Computed values

r2SCAN predicts that Gd at the Al position in ordered Ga₀.₁₂₅Al₀.₈₇₅N in No. 8 (chemically ordered alloy, 2a site, 4 N neighbors, mean bond length 1.90 Å) has an unpaired electron count excluding 4f shells at charge +1 of 1 and an unpaired electron count excluding 4f shells at charge 0 of 0.0.